According to r2SCAN, a H interstitial defect next to a C antisite on the Si site (H_i–C_Si) in 3C-SiC (space group F-43m) (3C polytype, charge 0, C3v symmetry) has a defect bond length d_H-C (shortest) of 1.096 Å, an average distance between the defect C atom and 3 neighboring C atoms of 1.582 Å and a total spin magnetic moment of 1 μB.